DFT results

| Formula | Symmetry | Case | Theory | Work function [eV] |
|---|---|---|---|---|
| monoclinic CuAl5 | P2/m, no. 10 | (001) face, d_slab = 20.0 Å | LDA | 4.2 |